Computed values

Calculations on gaseous GaMe2(vinyl) (name: dimethyl(vinyl)gallium) with ωB97X-D3(BJ) yield a Hirshfeld atomic charge of Ga of 0.51 e, a net charge on each methyl ligand from Hirshfeld population analysis of -0.17 e and a vinyl group Hirshfeld charge of -0.17 e. Calculations on an SnS-type monolayer of GeS (at -1% biaxial strain, uniform polarization reversal at fixed lattice) with DFT (PBEsol) (remark: not checked against measurements) yield a ferroelectric switching barrier of 76.40 meV per 4-atom cell. Calculations on the reaction Ta(NH)F2* → Ta(HF)NF* on N-terminated ε-TaN(10-11) with harmonic transition-state theory on RPBE//rev-vdW-DF2 yield a log10 k_fwd (s⁻¹) at 200 °C of -6.7, a log10 k_fwd (s⁻¹) at 300 °C of -3.1, a log10 k_fwd (s⁻¹) at 400 °C of -0.5 and a log10 k_b(300 °C) in s⁻¹, backward reaction of 10.7. Calculations on the reaction MoO2Cl2 → MoO2Cl* + Cl* (dissociative adsorption) on clean (110) surface of InAs (surface supercell of 1.57 nm²) with rev-vdW-DF2//r2SCAN+rVV10 (remark: not checked against measurements) yield a ΔE_ads before reaction (negative if bound) of -1.16 eV and a reaction energy from separated reactants to product of -1.46 eV. Calculations on the band of the bend of SiH bonded to Ge and two Si (2 modes per cell) at the reacting site before the step H* + H* → H2(g) (at two bonded surface atoms (Ge-H and Ge-H)) on hydrogen-terminated Si(110) surface (simulation cell of 1.3 nm²) with r2SCAN+rVV10 yield a harmonic vibrational frequency (intensity-weighted average) of 631 cm-1 and a harmonic freq. (deuterated, H → D) of 476 cm-1. Calculations on an O atom (bonded to 2 In and 1 Ga; 2.54 Å from the defect) at an O vacancy (charge +2; the missing O was bonded to 3 In; nearest metals In at 1.9 Å, In at 2.3 Å, In at 2.4 Å, In at 3.1 Å and Ga at 3.2 Å) in indium gallium oxide (amorphous, 1 In per 1 Ga) with HSE06 on r2SCAN geometries (remark: such values missed their lab check; a learned potential made the glass) yield a ¹⁷O quadrupole coupling C_Q (eQV_zz/h) of -3.60 MHz. Calculations on Pca2₁ Hf0.5Zr0.5O2 with 6.25% Y on cation sites, compensated by vacancies on 1.56% of O sites (ε = -2% (biaxial), (001) film, Hf15Zr15Y2O63 SQS supercell, uniform P reversal along the tetragonal-mediated path) with HSE06 on r2SCAN+rVV10 geometries (remark: not checked against measurements) yield a polarisation switching barrier of 41.6 meV per formula unit. Calculations on an O atom (bonded to 3 In; 3.34 Å from the defect) at interstitial H (charge +1; as a hydroxyl; nearest metals Ga at 2.5 Å, In at 2.7 Å, In at 2.8 Å, Ga at 3.1 Å and In at 3.1 Å) in glassy InGaZnO4 with DFT (r2SCAN) (remark: not checked against measurements; a learned potential made the glass; without the cell's charged background, about 0.2 eV higher per unit of positive charge; with the core hole its sign may differ) yield an initial-state O 1s core-level shift (CLS) from the mean O binding energy in the defect-free film of -0.81 eV and an initial-state ΔBE(O 1s) vs. the same atom without the defect of 0.07 eV. Calculations on a Ge dangling bond (backed by two Ge and one O) with B in place of the Ge near the interface of Al2O3 on Ge(001) (interface 1 (Al2O3 on the upper Ge(001) face), 0.8 Å into the Ge) with hybrid DFT (HSE06) (remark: one site in one model; the defect moves or rebonds away from this site) yield an integrated spin density in charge state -2 of 0.00 Bohr magnetons, a nearest-neighbour distance of the B atom (B–O), q = -2 of 1.287 angstrom and a q_IAO(B), charge state -2 of 0.09 e. With HSE06 on r2SCAN geometries, we obtain for the recoil ejection of SiF3 from the surface of hydrogen-terminated Si0.5Ge0.5 (100)-(2×1) with singly capped dimer atoms, modified by adding 2.4 × 10¹⁴ cm⁻² of HF (whole SiF3 group kicked along the outward surface normal, 1 Si–Ge bond to the surface, group's Si atom 1.01 Å below the topmost atom, 1.22 nm² cell, 0 K) (remark: not checked against measurements) a frozen-fragment dissociation energy for loss of neutral SiF3 of 2.95 eV. Calculations on an Os-for-Si substitution (Os_Si) in beta-N4Si3 (M_tot = 2 μ_B at q = -4, M_tot = 1 μ_B at q = -5, metastable state at q = -4) with hybrid DFT (HSE06) (remark: one charge is never the lowest (negative U); an unsure charge correction; such values missed their lab check) yield a reorganisation energy λ for q = -4, starting at the q = -5 equilibrium geometry of 0.69 eV, a Huang–Rhys factor for lattice relaxation after the charge-state change -5 → -4, evaluated in charge state -4 of 13, an effective phonon energy ħΩ in charge state -4, along the -4/-5 configuration coordinate of 42 meV, a reorganisation energy λ for q = -5, starting at the q = -4 equilibrium geometry of 0.74 eV, a Huang–Rhys factor for lattice relaxation after the charge-state change -4 → -5, evaluated in charge state -5 of 14 and an effective phonon energy ħΩ in charge state -5, along the -4/-5 configuration coordinate of 44 meV. Calculations on cyclo[C(CH3)CH2CH2CH2CH] adsorbed on Ir(211) with rev-vdW-DF2 yield a ΔZPE of adsorption of -0.03 eV, a net atoms-in-molecules (AIM) charge of the adsorbate of -0.06 e, a work function change upon adsorption at one adsorbate per 1.09 nm² of -0.83 eV and an ω_max of the adsorbate (harmonic) of 3003 cm-1. Calculations on an O vacancy (charge +1; the missing O was bonded to 4 Zn; nearest metals Zn at 1.9 Å, Zn at 2.0 Å, Zn at 2.3 Å, Zn at 2.5 Å and Zn at 2.6 Å) in amorphous oxide with a metal composition of In:Ga:Zn = 1:3:6 with hybrid DFT (HSE06) (remark: not checked against measurements; a learned potential made the glass; it may ionize in a larger cell) yield an energy relative to the average of the two neighboring charge states (positive if this form is never stable) of 0.25 eV. With r2SCAN-D4//ωB97X-D3(BJ), we obtain for F⁻ formation from gaseous FeF2 by electron-induced ion-pair dissociation, leaving FeF⁺ (remark: not checked against measurements) a 0 K thermochemical limit for the reaction of 10.76 eV. With binary-encounter-Bethe (BEB) theory on Hartree-Fock orbitals with an ωB97M-V threshold, we obtain for gaseous WO2H2 (name: dihydridodioxotungsten) (remark: not checked against measurements; Hartree-Fock's electronic state may differ from DFT's) a total ionisation cross section σ_ion for 12 eV electrons of 0.0112 Å², a total ionisation cross section σ_ion for 15 eV electrons of 0.326 Å², a total ionisation cross section σ_ion for 20 eV electrons of 1.89 Å², a total ionisation cross section σ_ion for 30 eV electrons of 4.31 Å², a total ionisation cross section σ_ion for 50 eV electrons of 6.41 Å² and a total ionisation cross section σ_ion for 70 eV electrons of 7.08 Å². Calculations on the reaction Si-O + NH3 → Si-NH2 + H-O of one molecule with one Si-O bond in amorphous Al2SiO5 (at one 1.6 Å bond picked for a low product, with the attacked Si bonded to 4 O, and the leaving O to 1 Si and 1 Al at an angle of 156° to the bond) with PBE0-D3(BJ) on r2SCAN+rVV10 geometries (remark: a learned potential made the glass) yield a calculated gamma-point energy gap of the simulation cell before exposure to the molecule of 6.47 eV, a calculated band gap E_g of the simulation cell (Γ point, pre-reactive complex) of 6.64 eV and a calculated E_g(Γ) of the product cell of 6.27 eV. Calculations on a pair of neutral Ti and Ir atoms in vacuum (lowest-energy state found, with respect to the isolated atoms) with scalar-relativistic LDA (remark: not checked against measurements) yield an interatomic potential at 0.3 Å of 9471.4 eV, an interatomic potential at 0.35 Å of 6329.0 eV, an interatomic potential at 0.4 Å of 4325.7 eV, an interatomic potential at 0.45 Å of 3029.4 eV, an interatomic potential at 0.5 Å of 2178.9 eV and an interatomic potential at 0.6 Å of 1196.7 eV. Calculations on a Ga atom (neighbours O at 1.79, 1.82 and 1.87 Å; H at 1.77 Å; nearest metal In at 3.18 Å; 1.77 Å from the defect) at an O vacancy holding two H (charge +2; as one H on metal and a hydroxyl; the missing O was bonded to 2 Ga and 1 Zn; nearest metals Ga at 1.8 Å, Zn at 1.9 Å, Ga at 2.0 Å, Ga at 3.2 Å and Ga at 3.4 Å) in amorphous oxide with a metal composition of In:Ga:Zn = 1:1:4 with LAK on r2SCAN geometries (remark: such values missed their lab check; a learned potential made the glass) yield a nuclear quadrupole coupling constant C_Q of ⁷¹Ga of 22.7 MHz and an asymmetry parameter η of the electric field gradient tensor of 0.68. Calculations on gaseous Zn(OH)(Me-amd) (name: (N,N'-dimethylacetamidinato)(hydroxo)zinc) with PBE0-D3(BJ)//ωB97X-D3(BJ) (remark: not checked against measurements; the ion is at best metastable; a dipole-bound anion wouldn't show in this basis) yield an electron affinity E(optimized neutral) − E(optimized anion) of -0.20 eV. With r2SCAN with semicore states, we obtain for an O atom (bonded to 3 In and 1 Zn at 1.92 to 2.41 Å) in indium zinc oxide (amorphous, 1 In per 1 Zn) (quenched structure 4, no defects) (remark: such values missed their lab check; a learned potential made the glass) a ¹⁷O quadrupole coupling C_Q (eQV_zz/h) of 3.35 MHz. Calculations on free-standing 2H-MoTe2 monolayer with an adsorbed Se atom with rev-vdW-DF2 (remark: not checked against measurements) yield an E^f[X^0] with μ_Se fixed at bulk elemental Se of 0.97 eV. Calculations on gaseous Mo(OMe)3⁻ (triplet, anion of: trimethoxomolybdenum) with B2GP-PLYP-D3(BJ)//ωB97X-D3(BJ) (remark: the singlet is spin-contaminated, so the true gap is probably about twice this) yield a ΔE_elec(singlet − triplet) of 0.43 eV. Calculations on the post-reaction complex of the ligand exchange CrO2Cl2 + AlH3 → CrH(O)2Cl + AlH2Cl in the gas phase (singlet spin state) with ωB97M-V//ωB97X-D3(BJ) (remark: not checked against measurements) yield an enthalpy change from the free reactants at 298 K of -228.8 kJ/mol. Calculations on a Zn atom (bonded to 3 O and 1 H; to 4 O without the defect; 1.72 Å from the defect) at an O vacancy holding two H (charge 0; as two H on metals; the missing O was bonded to 1 In, 1 Ga and 2 Zn; nearest metals Zn at 2.0 Å, Zn at 2.0 Å, Ga at 2.5 Å, In at 2.8 Å and Zn at 3.1 Å) in amorphous oxide with a metal composition of In:Ga:Zn = 2:1:2 with DFT (r2SCAN) (remark: not checked against measurements; a learned potential made the glass; includes a lasting rearrangement of the glass; with the core hole its sign may differ) yield an initial-state Zn 1s core-level shift (CLS) from the mean Zn binding energy in the defect-free film of 0.38 eV and an initial-state ΔBE(Zn 1s) vs. the same atom without the defect of 0.34 eV. Calculations on Au on Hf's site in monoclinic HfO2 in P21/c (charge -2, spin 1/2, about C1 symmetry, nucleus: O with 2 Hf at 1.99 to 2.06 Å and 1 Au at 2.08 Å, 2.08 Å from the atom with the most spin) with PBEsol on HSE06 geometries yield a ¹⁷O isotropic hyperfine coupling constant of -62.7 MHz, an anisotropic ¹⁷O hyperfine coupling constant b (A∥ = a + 2b) of -18.1 MHz, a quadrupolar coupling constant χ of oxygen-17 of -3.81 MHz and a spin-up minus spin-down electron count in the atom's Voronoi cell of 0.117 electrons. With ωB97M-V//ωB97X-D3(BJ), we obtain for the reactant complex of the gas-phase protolysis ZrCl4 + N2H4 → Zr(NH2NH)Cl3 + HCl (singlet) (remark: not checked against measurements) an enthalpy change from the free reactants at 298 K of -110.9 kJ/mol. Calculations on a Hf atom (in C12H14Hf; bonded to 10 C, and to 2 O of the surface) of the adsorbed product of the step O-H* + O-Hf(MeCp)2(OMe)* → (O)2Hf(MeCp)2* + MeOH (earlier: Hf(MeCp)2Me(OMe) binds at O-H and loses Me as CH4) on SiO2 (amorphous, 4.1 surface OH per nm²) (θ = 0.69 nm⁻²) with r2SCAN+rVV10 (remark: one small patch, and a learned potential made the glass; the surface is metastable, as it has a lower form; the product may have lower forms) yield a d_min(Hf–C) of 2.48 angstrom, a Hf-C bond length (max) of 2.57 angstrom, a distance from Hf to the nearest surface O atom of 2.01 angstrom, a longest Hf–O(surf) bond length of 2.04 angstrom and a height above the topmost non-hydrogen atom of the adsorbate-free surface of 0.5 angstrom. Calculations on gaseous InH3(NH3) (name: amminetrihydridoindium) with ωB97M-V//ωB97X-D3(BJ) yield a hydrogen 1s content of the orbital vacated by vertical electron removal of 67 %, an indium 5p content of the orbital vacated by vertical electron removal of 28 % and an RMS radius of the orbital vacated by vertical ionization of 1.8 angstrom. Calculations on the surface reaction SiCl3F* → SiCl3* + F* on the Si-terminated IrSi(011) surface (axes b < a < c) with optB88-vdW//rev-vdW-DF2 (remark: the same calculation in rev-vdW-DF2 missed its lab check; the path may rise further; only an estimate, as no saddle converged; further bonds break past the saddle) yield an activation barrier relative to the adsorbed reactant of 0.90 eV and a transition-state energy referenced to the vapor-phase reactant of 0.37 eV. Calculations on the electron-induced loss of a singly charged chlorine cation from gas-phase SbCl3(PH3) leaving neutral SbCl2(PH3) and 2 free electrons with CCSD(T)//ωB97X-D3(BJ) (remark: not checked against measurements) yield a 0 K thermochemical limit for the reaction of 16.27 eV. With PBEsol (partly with r2SCAN force constants) + T-matrix and Boltzmann transport, we obtain for a Gd-for-Si substitution (Gd_Si) in zinc-blende CSi (defects of charge -1 at 1×10²⁰ cm⁻³, 300 K, single-mode relaxation time approximation, no scattering by free electrons or holes) (remark: the same calculation in r2SCAN missed its lab check on dopants that give free carriers; the defect's scattering is probably a little low; from a small supercell, whose images affect the defect strongly) a phonon frequency at 50% thermal conductivity accumulation of 6.0 THz and a phonon mean-free-path threshold below which 50% of heat conduction occurs of 81 nm. Calculations on an O atom (bonded to 4 In; to 3 In without the defect; 3.77 Å from the defect) at an O vacancy (charge +2; the missing O was bonded to 3 In; nearest metals In at 2.1 Å, In at 2.4 Å, In at 2.5 Å, Ga at 3.1 Å and Zn at 3.5 Å) in amorphous oxide with a metal composition of In:Ga:Zn = 5:1:3 with LAK on r2SCAN geometries (remark: such values missed their lab check; a learned potential made the glass) yield a ¹⁷O quadrupole coupling C_Q (eQV_zz/h) of -1.85 MHz.